r²SCAN gives the (211) facet of nickel vanadium oxide NiV3O6 [Ia-3, #206] a surface energy of 1.31 J/m2.
r²SCAN predicts that the (110) facet of lanthanum iron phosphide LaFe4P2 [P4_2/mnm, #136] has a surface energy of 1.40 J/m2.
r²SCAN gives the (001) facet of cesium copper hafnium telluride CsCuHfTe3 [Cmcm, #63] a surface energy of 0.26 J/m2.
r2SCAN+rVV10 predicts that the (01-12) surface of CdPdF6 [R-3] has a surface energy of 0.49 J/m2.